| Compound | Space group | Functional | Remark | Excess enthalpy over a mechanical mixture of P41212 TeO₂ and P41212 SeO₂ [meV/atom] |
|---|---|---|---|---|
| TeSe₃O₈ | No. 5 | MS-B86bl | doubtful: the cell and its end members may not have kept one structure | -4.113 |